the reaction SiH4* → SiH3* + H* on Si-terminated Mo3Si(110) precovered with 17.7 F per nm², 1.35 nm² cell by rev-vdW-DF2 (remark: the barrier may be too high, as the path starts above the reactants' lowest state; the surface itself rearranges; the layer rearranges into a higher form than its reference, and a lower one may exist) -> Si-H distance in the transition state (breaking bond) 2.57 Å, magnitude of the transition state's imaginary frequency (rigid slab) 422 cm-1, net Bader charge on the adsorbate in the transition state -0.13 e, zero-point correction to the forward barrier 0.03 eV
step SiH4* + I* → SiH3* + HI* on Mo5Si3(110) with Si termination by rev-vdW-DF2 (remark: the barrier may be too low, as DFT didn't follow the whole path; a much lower path may exist) -> Si-H distance in the transition state (breaking bond) 2.04 Å, H-I distance in the transition state (forming bond) 1.80 Å, magnitude of the transition state's imaginary frequency (rigid slab) 274 cm-1, net Bader charge on the adsorbate in the transition state -0.09 e, zero-point correction to the forward barrier -0.11 eV
reaction Si2H6* → SiH3SiH2* + H* on Si-terminated IrSi(011) (axes b < a < c) precovered with 2.5 CH2CHCH2 per nm², simulation cell of 1.57 nm² in the surface plane by rev-vdW-DF2 (remark: the saddle has no imaginary mode on a rigid slab; the saddle is mainly another motion than the bond's breaking) -> Si-H distance in the transition state (breaking bond) 1.57 Å, net Bader charge on the adsorbate in the transition state 0.02 e, zero-point correction to the forward barrier -0.03 eV
SiH4(ads) → SiH3(ads) + H(ads) on WSi2(112) (tetragonal, Si termination, F precoverage 16.9 nm⁻²), simulation cell of 1.24 nm² in the surface plane by rev-vdW-DF2 (remark: the layer has a lower arrangement that the search missed; the surface itself rearranges; the layer rearranges into a higher form than its reference, and a lower one may exist; may include a further rebuilding of the surface) -> Si-H distance in the transition state (breaking bond) 2.12 Å, magnitude of the transition state's imaginary frequency (rigid slab) 708 cm-1, net Bader charge on the adsorbate in the transition state -0.11 e, zero-point correction to the forward barrier -0.02 eV
Si3H8* → SiH3SiHSiH3* + H* on F-precovered, Si-terminated NbSi2(10-12) (16.3 F/nm²), simulation cell of 1.53 nm² in the surface plane by rev-vdW-DF2 (remark: the layer has a lower arrangement that the search missed; the surface itself rearranges; counts from the reactant's rearranged layer; may include a further rebuilding of the surface) -> Si-H distance in the transition state (breaking bond) 1.86 Å, magnitude of the transition state's imaginary frequency (rigid slab) 806 cm-1, net Bader charge on the adsorbate in the transition state 0.10 e, zero-point correction to the forward barrier -0.06 eV
decomposition of SiH2Br* to SiHBr* and H* on the Sc/Si-terminated (010) surface of ScSi indexed with c < a < b by rev-vdW-DF2 (remark: the saddle has no imaginary mode on a rigid slab) -> Si-H distance in the transition state (breaking bond) 1.89 Å, net Bader charge on the adsorbate in the transition state -1.32 e, zero-point correction to the forward barrier -0.06 eV
reaction SiH3Cl* → SiH2Cl* + H* on Ni/Si-terminated NiSi(111) with 1.9 dmap (1-dimethylamino-2-propoxide) per nm² preadsorbed, 1.54 nm² cell, dmap: 1-dimethylamino-2-propoxide by rev-vdW-DF2 (remark: the layer has a lower arrangement that the search missed) -> Si-H distance in the transition state (breaking bond) 1.90 Å, magnitude of the transition state's imaginary frequency (rigid slab) 104 cm-1, net Bader charge on the adsorbate in the transition state -0.36 e, zero-point correction to the forward barrier -0.06 eV
reaction SiH2Cl2* → SiHCl2* + H* on Si-terminated NiSi2(111) precovered with 1.7 PF3 per nm², simulation cell of 1.15 nm² in the surface plane by rev-vdW-DF2 -> Si-H distance in the transition state (breaking bond) 1.61 Å, magnitude of the transition state's imaginary frequency (rigid slab) 250 cm-1, net Bader charge on the adsorbate in the transition state -0.31 e, zero-point correction to the forward barrier -0.09 eV
SiHCl3* → SiCl3* + H* on Si-terminated C54-TiSi2(111) with preadsorbed N(CH3)2 at 3.7 nm⁻², simulation cell of 1.36 nm² in the surface plane by rev-vdW-DF2 (remark: the barrier may be too high, as the path starts above the reactants' lowest state; the layer rearranges into a higher form than its reference, and a lower one may exist; DFT didn't follow the whole path) -> Si-H distance in the transition state (breaking bond) 1.52 Å, magnitude of the transition state's imaginary frequency (rigid slab) 45 cm-1, net Bader charge on the adsorbate in the transition state -0.17 e, zero-point correction to the forward barrier -0.03 eV
dissociation of adsorbed SiH4 into adsorbed SiH3 and H on CH2CHCH2-precovered Co/Si-terminated CoSi(100) (3.4 CH2CHCH2/nm²), simulation cell of 1.17 nm² in the surface plane by rev-vdW-DF2 (remark: the layer rearranges into a higher form than its reference, and a lower one may exist) -> Si-H distance in the transition state (breaking bond) 2.44 Å, magnitude of the transition state's imaginary frequency (rigid slab) 370 cm-1, net Bader charge on the adsorbate in the transition state -0.20 e, zero-point correction to the forward barrier -0.06 eV
reaction SiH2Cl2* → SiHCl2* + H* on Ni-terminated δ-Ni2Si(100) (b < a < c) with 22.9 Ni per nm² preadsorbed, simulation cell of 1.05 nm² in the surface plane by rev-vdW-DF2 (remark: the saddle is mainly another motion than the bond's breaking) -> Si-H distance in the transition state (breaking bond) 1.51 Å, magnitude of the transition state's imaginary frequency (rigid slab) 42 cm-1, net Bader charge on the adsorbate in the transition state -0.01 e, zero-point correction to the forward barrier -0.03 eV